| Crystal | Symmetry | System | Method | Remark | Result |
|---|---|---|---|---|---|
| clean RuAl(110) slab | - | surface Ru atom (bonded to H, 6 Al and 4 Ru; 0.1 Å above the adsorbate-free surface's top heavy atom; one of 2 alike) beside intact adsorbed SiMe3(NHSiMe3), coverage 1.00 per nm² | RPBE ΔSCF on r2SCAN+rVV10 geometries | its lab check passed, but had no case like this; at best metastable, as a reacted form is lower | ΔE_B(Ru 3d5/2) relative to the substrate line -0.07 eV |
| diffusion of the Si vacancy along the coincidence interface of tetragonal MoSi2(110) with Ti-terminated TiN(111) | - | matched at 4:9 surface cells, rotated by 0.1°, TiN strained by 0.9% and 0.6% | r²SCAN | this method missed its lab check; an idealized interface | energy barrier to migration along [-111] 1.71 eV; migration activation energy in-plane, at right angles to [-111] 1.71 eV; lowest-direction migration energy relative to bulk 1.13 eV; migration barrier in the easiest direction minus the bulk's, plus the segregation energy -0.39 eV |
| gas-phase DEA reaction MoH(CO) + e⁻ → Mo(CO)⁻ + H | - | - | ωB97M-V//ωB97X-D3(BJ) | not checked against measurements; a ground state's spin is unsure; spin-contaminated | thermochemical threshold E_th(0 K) 2.06 eV |
| O vacancy holding two H in amorphous In-Ga-Zn oxide (In:Ga:Zn = 3:2:1) | - | - | DD-PBE0 | a learned potential made the glass; not checked against measurements; in r2SCAN it would probably ionise first at some sites; a larger cell would probably lower r2SCAN's barrier at some sites | σ over sites of the lowest single-step E_a (2 M–H → H2, q = 0) 0.23 eV |
| first transition state in the aqueous cleavage of the Si-C bond of Si(OSiH3)3-CH3 (a cluster model of a low-k organosilicate) by water (helped by ethylenediamine) | - | 3 further explicit waters, etchant at 1 mol/L, associative path; at this point: Si-O forms and H transfer | B3LYP-D4/C-PCM | - | Si–C distance to the leaving group 1.862 Å; unsigned wavenumber of the imaginary mode 386 cm-1; interatomic distance r(Si-O) for the developing bond 2.090 Å; angle between the forming bond and the leaving-group bond 85 ° |
| amorphous form of Ga2O3 | - | O vacancy (charge +1; the missing O was bonded to 3 Ga; nearest metals Ga at 1.7 Å, Ga at 1.7 Å, Ga at 1.8 Å, Ga at 3.7 Å and Ga at 3.7 Å) | HSE06 on r2SCAN geometries | not checked against measurements; a learned potential made the glass; this form is never the stable one in HSE06 | rms width of the whole ESR spectrum from In, Ga and H hyperfine coupling 74.6 mT; standard deviation of the full EPR spectrum due to In, Ga and H hyperfine splittings excluding the largest-contributing nucleus 45.3 mT; PR_spin (fraction of cell, ≈180 atoms) 0.041 |
| CH3CHC(O)CHCHCCH* + O* → CH2CHC(O)CHCHCCH* + OH* step on the (110) surface of Mo | - | - | rev-vdW-DF2 | - | breaking C-H bond distance at the TS 1.56 Å; forming H-O bond distance at the TS 1.18 Å; ν‡ (magnitude of the imaginary frequency, fixed slab) 1152 cm-1; Bader charge on the adsorbate in the transition state (net) -3.12 e; ZPVE correction to the forward barrier height -0.12 eV |
| decomposition of chemisorbed or physisorbed AlCl3 to surface-bound AlCl2 and Cl on Al/Co-terminated CoAl(110) | - | - | harmonic transition-state theory on rev-vdW-DF2 | this method missed its lab check on barriers; it probably has a faster way to split; DFT didn't follow the whole path | decadic logarithm of the forward rate coefficient in s⁻¹ at 200 °C 8.6; decadic logarithm of the forward rate coefficient in s⁻¹ at 300 °C 9.3; decadic logarithm of the forward rate coefficient in s⁻¹ at 400 °C 9.8; log₁₀(k_−1/s⁻¹), reverse step, per site with θ = 1 for each reacting adsorbate, T = 300 °C 6.0; log10 of the reaction probability per incident gas molecule at 300 °C 0.0 |
| the reaction N(CH3)2* → CH3NCH2* + H* on Al-terminated Al3Ti(110) | - | - | rev-vdW-DF2 | - | breaking C-H bond distance at the TS 1.60 Å; ν‡ (magnitude of the imaginary frequency, fixed slab) 998 cm-1; Bader charge on the adsorbate in the transition state (net) -1.79 e; ZPVE correction to the forward barrier height -0.19 eV |
| a-InGaZnO4 model prepared by cooling at 270 K/ps | - | O atom (bonded to 2 In and 1 Ga; 3.95 Å from the defect) at interstitial H (charge -1; as H on metal; nearest metals Zn at 1.7 Å, In at 1.8 Å, Zn at 2.9 Å, Ga at 3.2 Å and In at 3.4 Å) | HSE06 on r2SCAN geometries | such values missed their lab check; a learned potential made the glass; usually not the lowest form at this charge; includes a lasting rearrangement of the glass | ¹⁷O quadrupole coupling constant (C_Q) 4.94 MHz |
| the aqueous cleavage of the Si-O bond of Si(OH)3-OSi(OH)3 (a cluster model of SiO2) by water (helped by F⁻) | - | 3 further explicit waters, etchant at 1 mol/L, associative path | ωB97M-V/SMD//B3LYP-D4 | this method missed its lab check | gas-phase electronic contribution to ΔG‡ at 25 °C 56.0 kJ/mol; continuum solvation correction ΔΔG_solv to the free-energy barrier at 25 °C 6.4 kJ/mol; ΔZPE‡ at 25 °C -1.7 kJ/mol; thermal enthalpy correction to ΔG‡ (excluding ZPE) at 25 °C -3.7 kJ/mol; -TΔS term in the Gibbs free energy barrier at 25 °C 7.6 kJ/mol |
| single B_Ir defect on a site 0.7 Å under the stepped (211) surface of Ir | - | B relaxes off the site | rev-vdW-DF2 | this method missed its lab check on pure metals | ΔE for host + BH3(g) → host with B in place of one Ir + 3/2 H2(g) + Ir(s) -0.39 eV; segregation energy E_seg with respect to the same type of site at a depth of 4.6 Å (negative if this site is favoured) -1.03 eV |
| HfO2/SiO2/strained-Si0.75Ge0.25(001) stack (Si in-plane lattice parameter) | - | Si atom (bonded to 3 Si at 2.36 to 2.38 Å and 1 Ge at 2.43 Å; 5.6 Å from the defect's centre; 1.8 Å into the Si0.75Ge0.25 from the Si0.75Ge0.25/SiO2 interface at the channel's upper face) at interstitial H (charge -1; 1.4 Å into the amorphous SiO2 from the Si0.75Ge0.25/SiO2 interface at the channel's upper face) in a stack | PBEsol ΔSCF on HSE06 geometries | atoms' shifts narrowly missed their lab check; one small model of the interface; the alloy is an ordered stand-in; the frozen core made Si's shifts 12% too large in test molecules | change in the same atom's Si 2p binding energy on introducing the defect -0.23 eV; initial-state term of ΔE_B(Si 2p) relative to the same atom in the defect-free model -0.23 eV; Si 2p chemical shift due to final-state effects, relative to the same atom in the defect-free system 0.00 eV |
| gas-phase reaction SiH2I2 → SiHI + HI | - | - | ωB97M-V | - | absolute value of the TS imaginary frequency 338 cm-1; transition-state Si-H bond length (bond being broken) 1.745 Å; transition-state Si-I bond length (bond being broken) 3.004 Å; transition-state I-H bond length (bond being formed) 1.782 Å |
| the reaction SiHBr* → SiH* + Br* on Si-terminated TiSi(210) (axes b < c < a) | - | - | rev-vdW-DF2 | not checked against measurements | ΔE_rxn (species adsorbed separately) 0.06 eV |
| aqueous half-reaction [Pt(OH)2(H2O)4]²⁺ + 2 e⁻ ⇌ [Pt(OH)2(H2O)2] + 2 H2O | - | - | DLPNO-CCSD(T)/CBS//B3LYP-D4 plus ωB97M-V/SMD solvation with no outer waters and a literature proton hydration energy | the same calculation in ωB97M-V/SMD missed its lab check; the method's mean absolute error on like measurements is 0.29 V | standard reduction potential on the SHE scale 1.21 V |
| O vacancy near the interface of amorphous HfO2 on monolayer WS2 | - | 4.2 Å into the amorphous HfO2 from interface 1, at a site bonded to 3 Hf | HSE06+D3(BJ) | one site in one model | net spin moment, q = +2 0.00 μB; shortest Hf-Hf distance across the vacancy in charge state +2 3.59 Å |
| amorphous AlOF | - | ligand transfer F* + Sn(acac)2 → acac* + SnF(acac), which hands acac to a top Al atom (originally bonded to 4 F and 2 O), 1.39 nm² cell | HSE06-D3(BJ)//r2SCAN+rVV10 | r2SCAN+rVV10 missed its lab check on barriers; a lower path may exist; crowded by its periodic images; one site of one small amorphous model; the saddle covers only part of the step; the saddle may be that of another motion; the starting site has a lower form | activation energy E_a, referenced to the adsorbed state 2.16 eV; TS energy relative to separated reactants 0.21 eV; reverse barrier from an intermediate 0.35 eV |
| gas-phase oxidative addition Rh(C2H4)(acac) + NH3 → RhH(C2H4)(acac)(NH2) | - | acac: acetylacetonate | PBE0-D3(BJ)//ωB97X-D3(BJ) | the same calculation in ωB97M-V missed its lab check on activation energies | enthalpy of the singlet transition state relative to the separated reactants at 298 K -0.3 kJ/mol |
| a-SiO2/β-Ga2O3(001) | - | Si atom (bonded to 4 O at 1.59 to 1.65 Å; 5.0 Å into the amorphous SiO2 from the interface) in a stack | PBEsol ΔSCF on HSE06 geometries | atoms' shifts narrowly missed their lab check; one small model of the interface; the frozen core made Si's shifts 12% too large in test molecules | E_B − ⟨E_B⟩ for Si 2p (average taken inside the amorphous SiO2) 0.12 eV; initial-state shift ΔE_B of the Si 2p level relative to its mean in the interior of the amorphous SiO2 0.14 eV; final-state contribution to the Si 2p core-level shift relative to the mean line inside the amorphous SiO2 -0.02 eV |
| a-InGaZnO (In:Ga:Zn = 4:2:3) | - | O atom (of those within 4 Å) whose 1s level changes most at an O vacancy holding one H (charge +1) | HSE06 on r2SCAN geometries | such values missed their lab check; a learned potential made the glass; some sites include a lasting rearrangement of the glass | unsigned ¹⁷O QCC (C_Q), avg. of 18 sites 3.57 MHz; 18-site minimum of the magnitude of C_Q = eQV_zz/h for O-17 1.75 MHz; max abs(C_Q) of ¹⁷O over 18 sites 6.68 MHz; 1σ spread in the magnitude of C_Q(¹⁷O) across 18 sites 1.57 MHz |
| anatase-type TiO2 doped with 1 Ti-site Sb and 1 O-site N per 8 formula units | - | lowest arrangement found, stress-free, space group Cm | DD-PBE0 on r2SCAN+rVV10 geometries | not checked against measurements | theoretical band gap 2.77 eV |
| Pt5AgP | P4/mmm | r2SCAN structure | PBEsol + Boltzmann transport with a constant mean free path | not checked against measurements; the lattice has imaginary phonons at 295 K in one or more functionals | relative resistivity change in a transverse magnetic field (orbital effect, averaged over three axes, B times mean free path of 100 T nm) 2.5 %; relative resistivity change in a transverse magnetic field (orbital effect, averaged over three axes, B times mean free path of 1000 T nm) 59 %; longitudinal orbital MR (three-axis average, field × mean free path = 100 T nm) 0.86 %; longitudinal orbital MR (three-axis average, field × mean free path = 1000 T nm) 19 % |
| BaRu2Ge2 | Fddd | r2SCAN structure, axes a < b < c | HSE06 | - | specific Sharvin conductance, (111) plane 0.0826 ×10¹⁵ S/m² |